First-principles data

An O atom (neighbours Ga at 1.83 Å (which has 4 O), Zn at 1.90 Å (4 O), Zn at 1.96 Å (5 O)) in amorphous oxide of Ga and Zn in the atomic ratio 1:2 (defect-free, quenched sample 3, 1 eV broadening, energy scale calibrated to ZnO's measured peak) was studied in r2SCAN with half a core hole (remark: such values missed their lab check; a learned potential made the glass), where its oxygen K-edge XAS onset (0.25 Mb cross-section threshold) equals 532.10 eV, its centroid energy of the O K-edge absorption spectrum between 528 and 548 eV equals 538.71 eV, its photon energy of the 1st of 2 absorption maxima at the oxygen K edge equals 536.5 eV and its photon energy of O K-edge absorption peak 2 of 2 equals 542.1 eV. An O atom (bonded to 3 In and 1 Zn; 3.60 Å from the defect) at interstitial H (charge +1; as a hydroxyl; nearest metals Zn at 2.5 Å, In at 2.6 Å, In at 2.6 Å, Zn at 2.7 Å and In at 2.8 Å) in amorphous oxide of In and Zn in the atomic ratio 2:1 was studied in r2SCAN meta-GGA (remark: such values missed their lab check; a learned potential made the glass), where its NQCC C_Q for ¹⁷O equals 2.87 MHz and its asymmetry parameter of the nuclear quadrupole interaction equals 0.56. A C atom (in C3H8N; bonded to 3 H and C) of reacted Ti(NEtMe)4 (split into C9H24N3Ti (on Si and Ti) and C3H8N (on Ti)) on bare C54-phase TiSi$_2$(001) (coverage 0.64 per nm²) was studied in r2SCAN on r2SCAN+rVV10 geometries (remark: the thin slab distorts; the surface is metastable, as it has a lower form; other products may be lower), where its Bader atomic charge q(C) in the electronic ground state equals 0.01 e, its atoms-in-molecules (AIM) charge on C with the core vacancy present and its charge counted equals -1.11 e and its Bader electron gain ΔN of the adsorbate in response to core ionization (overestimates the transferred charge) equals 0.50. Within r2SCAN+rVV10, a surface O atom (bonded to 2 Hf, and to Hf of the adsorbate; accepting an H bond from O; 0.2 Å below the adsorbate-free surface's top heavy atom) beside intact adsorbed HfCp(NMe2)3 on (001)-oriented monoclinic HfO$_2$ after surface hydroxylation (7.6 × 10¹⁴ OH/cm² in bridging sites) (coverage 0.95 per nm²) (remark: partly dissociated, with a bond stretched by over 18%; at best metastable, as a reacted form is lower) is found to have a distance from O to its nearest bonded Hf neighbour of 2.10 Å, a max. O-Hf bond distance of 2.12 Å, an O(surface)-Hf(adsorbate) bond distance of 2.20 Å and an acceptor···H separation in the H bond accepted from O–H of 1.69 Å. Within r2SCAN meta-GGA, the point defect Ru$_{In}$ in bixbyite In$_2$O$_3$ in Ia-3, no. 206 (S6-symmetric In site, charge +2, 3 unpaired electrons) is found to have a separation between the ruthenium atom and each of its 6 nearest oxygen atoms of 1.98 Å and a Ru–O stretching force constant for the 6 nearest O neighbors of 7.0 eV/Å². Within RPBE on r2SCAN+rVV10 geometries, single Nb atom on unsupported 1H-phase WSe$_2$ monolayer with one substitutional O at an upper-face Se site (remark: not checked against measurements; a trap on the path costs more to leave; from below, a trap on the path costs more to leave; the highest hop lies on one face, not in the crossing; assumes that the spin changes freely) is found to have an E$_b$(top→bottom) through the sheet, referenced to the landing site of 0.72 eV and a through-layer migration barrier for an atom landing on the lower face, relative to its landing site of 0.36 eV. Within LAK on r2SCAN geometries, an O atom (bonded to 1 In and 3 Zn; 3.32 Å from the defect) at an O vacancy holding one H (charge +1; as H on metal; the missing O was bonded to 2 In and 2 Zn; nearest metals Zn at 1.8 Å, In at 2.2 Å, In at 2.2 Å, Zn at 2.9 Å and Zn at 3.5 Å) in amorphous In-Ga-Zn oxide (In:Ga:Zn = 5:1:3) (remark: such values missed their lab check; a learned potential made the glass) is found to have a NQCC C_Q for ¹⁷O of -0.65 MHz. Within HSE06 on r2SCAN geometries, an H atom (neighbours In at 1.73 Å (which has 3 O); nearest O at 2.89 and 2.91 Å) at an O vacancy holding one H (charge -1; as H on metal; the missing O was bonded to 3 In and 1 Zn; nearest metals Zn at 1.8 Å, In at 1.9 Å, Zn at 2.0 Å, In at 2.8 Å and In at 3.7 Å) in amorphous oxide of In and Zn in the atomic ratio 1:3 (remark: such values missed their lab check, which had only other elements; a learned potential made the glass; it may ionize in a larger cell; metals trap two of the electrons, and in HSE06 such forms are almost never as stable as charge +1; includes a lasting rearrangement of the glass) is found to have a nuclear quadrupole coupling constant C_Q of ²H of 0.062 MHz and an asymmetry parameter of the nuclear quadrupole interaction of 0.10. Within r2SCAN+rVV10//rev-vdW-DF2, O$_2$* → 2 O* on CH$_2$CHCH$_2$-precovered Ir(211) (1.8 CH$_2$CHCH$_2$/nm²) (1.09 nm² cell) (remark: the same calculation in rev-vdW-DF2 missed its lab check on clean surfaces' barriers; any barrier to entering the layer is left out; no saddle was found on the path) is found to have an apparent activation energy along the proposed path, relative to the reactant in the gas phase of -2.54 eV. A freestanding [100]-oriented nanowire, 1.34 nm in diameter, of Os$_2$Al$_3$ in I4/mmm, no. 139 (32 atoms per repeat, as Al19Os13, 300 K, current along the wire) was studied in RPBE on rescaled r2SCAN geometries (remark: not checked against measurements; functionals differ widely on its moments; its moments gain little, and may vanish with more k-points), where its ballistic conductance G$_b$ equals 11.8 G₀, its area-specific ballistic conductance G$_{bal}$/A equals 0.635 ×10¹⁵ S/m², its Sharvin conductance per unit area relative to the bulk value equals 1.18 and its conductivity relative to bulk at the same constant relaxation time equals 0.859. Within HSE06 hybrid DFT, the point defect Nb$_{Al}$ in α-AlF$_3$ in R-3c, no. 167 (with the pure elements as reservoirs) (remark: a hybrid suits this metal reservoir poorly; not checked against measurements) is found to have a formation energy for E$_F$ in the middle of the band gap of 3.50 eV, a favoured charge state with the Fermi energy at the middle of the band gap of 1 e, a formation energy in the +2 charge state with the Fermi level at the valence band maximum of -5.52 eV, a formation energy in the +1 charge state with the Fermi level at the valence band maximum of -1.77 eV, a formation energy in the 0 charge state with the Fermi level at the valence band maximum of 4.18 eV and a formation energy in the -1 charge state with the Fermi level at the valence band maximum of 12.92 eV. The point defect W$_{Ga}$ in GaAs (charge -1, atom: As with 1 W at 2.43 Å and 3 Ga at 2.46 Å, 2.4 Å from the defect) was studied in r2SCAN meta-GGA, where its ground-state q$_{Bader}$(As) equals -0.67 e and its defect-induced change in the Bader charge on arsenic equals 0.00 e. Within harmonic transition-state theory on optB88-vdW//rev-vdW-DF2, the reaction RhCp(CO)2* → Rh(cyclo[CCHCHCHCH])(CO)2* + H* on Rh(111) precovered with 5.7 CO per nm² (1.57 nm² cell) (remark: the same calculation in rev-vdW-DF2 missed its lab check on clean surfaces' barriers; a ligand is bound by another atom than usual; an adsorbate's ring lies on the surface, and has nearly left its metal; the barrier may be too high, as the path starts above the reactants' lowest state) is found to have a log10 of the reverse rate constant in s⁻¹ at 300 °C, per site at unit coverages of 2.2. Within r2SCAN meta-GGA, the (B$_{Mg}$ + Li$_{Mg}$) complex in MgO (charge 0, Cs symmetry, local vibrational mode: the 3rd highest of 4, mostly of atoms other than the defect's B and Li) (remark: its lab check passed, but had no case like this) is found to have a harmonic vibrational frequency shift on substituting ¹⁰B for the defect's ¹¹B of 2.1 cm⁻¹. An ordered monolayer of the phosphonic acid C6H6F9O3P (R-PO(OH)2 → RPO3H* + ½ H2, R = 1H,1H,2H,2H-perfluorohexyl) on adsorbate-free Au(111) surface (3.43 molecules per nm², 1 per cell) was studied in rev-vdW-DF2 (remark: not checked against measurements; without the herringbone reconstruction), where its energy of reaction per attached molecule starting from the unfunctionalised substrate and the gas (negative if downhill) equals -0.79 eV, its reaction energy per unit area relative to the uncoated surface and gas-phase molecules (negative = favorable) equals -2.7 eV/nm² and its surface work function prior to functionalisation equals 5.46 eV. Within HSE06//r2SCAN+rVV10, the removal of one surface atom as SiF4(g) on Si(100)-(2×1), with one Br on each dimer atom, after replacing 6.8 Br per nm² by F (1.18 nm² cell) (remark: not checked against measurements; an upper bound) is found to have a ΔE$_{rem}$ (minimum over sites found, any ligands supplied by the surface) of 4.15 eV. The (Sb$_{Sn}$ + Zn$_{Sn}$) complex in cassiterite (SnO$_2$) (charge 0, spin 1/2, about Cs symmetry, nucleus: Sn with 6 O at 1.99 to 2.16 Å, 2.16 Å from the atom with the most spin) was studied in HSE06 hybrid DFT, where its local spin population from Voronoi analysis equals -0.006 electrons, its s-projected spin magnetization within the atom's PAW sphere equals -0.003 electrons, its atomic p spin population ρ$_p$ (PAW sphere) equals -0.007 electrons, its N$_d$↑ − N$_d$↓ in the atom's PAW sphere equals -0.002 electrons and its f-electron spin density integrated over the atomic PAW sphere equals 0.001 electrons. Within r2SCAN+rVV10, the reaction Si-O + NH3 → Si-NH2 + H-O of one molecule with one Si-O bond in amorphous Hf2Si2O5N2 (at one 1.61 Å bond picked for a low product, with the attacked Si bonded to 3 O and 1 N, and the leaving O to 1 Si and 1 Hf at an angle of 97° to the bond, before the molecule comes) (remark: a learned potential made the glass) is found to have a q$_{Bader}$(attacked Si) of 3.19 e and a QTAIM charge of the leaving O atom of -1.50 e. An O atom (bonded to 1 In, 1 Ga and 1 Zn; 2.76 Å from the defect) at an O vacancy with two H 2.2 and 4.7 Å away (charge +2; as one H on metal and a hydroxyl; the missing O was bonded to 2 In, 1 Ga and 1 Zn; the metals nearest to the vacant site are Zn at 2.0 Å, Ga at 2.1 Å, In at 2.5 Å, In at 2.9 Å and Ga at 3.2 Å) in amorphous multicomponent oxide with In, Ga and Zn cations in a mole ratio of 1:2:1 was studied in r2SCAN meta-GGA (remark: such values missed their lab check; a learned potential made the glass), where its NQCC C_Q for ¹⁷O equals 4.31 MHz and its asymmetry parameter of the nuclear quadrupole interaction equals 0.45. Within rev-vdW-DF2//r2SCAN+rVV10, WF$_6$ on hydroxylated α-Al$_2$O$_3$(0001) (5.1 terminal OH, 5.1 bridging OH per nm²) (coverage 0.73 per nm², reacted: WOF6 (with O from the surface, on Al)) (remark: not checked against measurements; other products may be lower) is found to have a reactive adsorption energy from the gas (negative if exothermic) of -1.24 eV. Within HSE06 hybrid DFT, Ga on Zr's site next to N on O's site in monoclinic ZrO2 in P21/c (charge -1, spin 1/2, on the O site with 3 Zr at a mean 2.09 Å, about C1 symmetry, nucleus: N with 1 Ga at 1.98 Å and 2 Zr at 2.20 to 2.21 Å, part of the defect and with the most spin) (remark: this charge is never the stable one) is found to have a ¹⁴N principal hyperfine coupling constant (smallest in magnitude) of -15.8 MHz, a ¹⁴N HFC principal value A$_{ii}$ (second largest in magnitude) of -16.1 MHz, a largest-magnitude principal value of the ¹⁴N hyperfine tensor of 98.1 MHz and a core contribution to A$_{iso}$(¹⁴N) of -38.9 MHz. Within RPBE//rev-vdW-DF2, the reaction CH3C(CH3)NH* → CH3C(CH3)N* + H* on Al-terminated Ni2Al3(10-11) (remark: the surface itself rearranges) is found to have an activation energy from the adsorbed reactant of 1.62 eV and a saddle-point energy with respect to the gaseous reactant of 0.27 eV. Within r2SCAN+rVV10, an F atom (bonded to B, and to Al of the surface; one of 2 alike) of intact adsorbed BF3 on pristine AlN(10-10) (coverage 1.08 per nm²) (remark: at best metastable, as a reacted form is lower; a bond of the surface opens) is found to have a bond distance R(F–B) of 1.51 Å, a d(F–Al_surf) of 1.86 Å and a z coordinate relative to the highest non-hydrogen atom of the slab without adsorbate of 1.9 Å. Within TASK on r2SCAN geometries, SnO2 (P42/mnm) with Se on 4.17% of the Sn sites (1.1×10²¹ cm⁻³) (periodic array of neutral dopants, at the undoped r2SCAN lattice, no spin-orbit coupling) (remark: not checked against measurements) is found to have a calculated average position of the impurity-derived gap band with respect to the valence band top of 0.73 eV, a calculated onset of the in-gap impurity band (VBM set to zero) of 0.54 eV, a calculated E$_{top}$ − E$_{VBM}$ for the impurity band in the gap of 0.79 eV, an in-gap impurity band (IB) occupancy of 100 %, a fraction of the in-gap impurity band localized on Se of 19 % and a contribution of the atoms neighboring Se to the in-gap impurity band of 59 %. NO adsorbed on bare Al(111) (coverage 0.91 per nm², intact) was studied in r2SCAN+rVV10 (remark: this method missed its lab check; at best metastable, as a reacted form is lower in r2SCAN+rVV10), where its ΔE$_{ads}$ (negative means binding) equals -2.90 eV. Within r2SCAN with semicore states, an In atom (bonded to 5 O at 2.06 to 2.21 Å) (the higher in coupling of 2 such) in amorphous In-Zn oxide (In:Zn = 5:1) (defect-free, quenched sample 6) (remark: such values missed their lab check, which had only other elements; a learned potential made the glass) is found to have a nuclear quadrupole interaction constant C_Q(¹¹⁵In) of 373 MHz. perovskite (CaTiO$_3$)_8 containing 2 Ca-site Na and 2 Ti-site Ta (one quasi-random cell, stress-free, space group P1, pseudocubic axes a ≤ b ≤ c) was studied in DFT-LDA (remark: not checked against measurements; the perovskite cell's tilts and polarity may come from its cation order), where its mean octahedron–anion–octahedron bond angle equals 153.1 ° and its maximum absolute deviation of the lattice angles α, β, γ from 90° equals 1.2 °. Within PBEsol on HSE06 geometries, the (Cd$_{Ga}$ + Ga$_{i}$) complex in GaN (charge +1, spin 1/2, about Cs symmetry, nucleus: N with 4 Ga at 1.94 to 1.95 Å, 4.88 Å from the atom with the most spin) (remark: this charge is never the stable one) is found to have an a$_{iso}$(¹⁴N) of 5.26 MHz, a ¹⁴N anisotropic hyperfine constant b (A∥ = a + 2b) of 0.35 MHz and a local spin population from Voronoi analysis of 0.009 electrons. The band of the bend of OH bonded to Hf and Si (one mode per cell) at the reacting site after the step O-HfCl3* + O → O-HfOCl2* + Cl (earlier: HfCl4 binds at O-H and loses Cl as HCl) on (101)-oriented alpha-cristobalite SiO$_2$ with 4.9 Q3 Si-OH surface sites per nm² (1.6 nm² cell) was studied in rev-vdW-DF2 (remark: not checked against measurements; the product may have lower forms), where its infrared band strength per cell for out-of-plane polarisation equals 190 km/mol. Within HISS, Al_In with added F near the a-HfO$_2$/a-In$_2$O$_3$ interface (3.0 Å into the amorphous In2O3 from interface 1) (remark: one site in one model; a metastable level in HSE06; the glass itself may hold the carrier; involves a charge at which the stack's own anions bond to each other; the same calculation in HSE06 missed its lab check) is found to have a (+1/0) charge transition level above the VBM of amorphous In$_2$O$_3$ of 2.48 eV. The etch step Cl2(g) → Cl (on its neighbour Ge) + Cl (on the site's own Ge), with the surface's Ge-Ge (the named bond) parted (the first reaction of Cl2 near the Ge-Ge chain bond of (*Ge)(*GeF)GeF2; once the site has reacted with 1 F2) on Ge(110) whose top-layer Ge atoms each carry one F (1.36 nm² cell) was studied in ωB97M-V//r2SCAN+rVV10 (remark: not checked against measurements), where its adsorption energy before reaction (negative if bound) equals -0.34 eV and its ΔE from the separated reactants to the product equals -2.61 eV. Within r2SCAN meta-GGA, C on O's site with added F near the interface of amorphous SiO2 on amorphous InGaZnO4 (model 2) (3.7 Å into the amorphous InGaZnO4 from interface 1) (remark: one site in one model; one charge is only metastable; includes a wider rearrangement of the stack; an unsure charge correction; the same calculation in HSE06 missed its lab check) is found to have a (+5/+4) charge transition level above the VBM of amorphous InGaZnO$_4$ of 3.61 eV.